[PBEsol] Si: silicon with 1 C, 1 O and 1 H added, in charge state −1, structure 1ad99f: ΔE vs. initial structure = 0.23 eV